DFT results

HSE06 predicts that moskvinite KNa2YSi6O15 has a calculated band-gap energy of 6.71 eV.
HSE06 gives NiPdSe2 in P-1, No. 2 a calculated band-gap energy of 0.58 eV.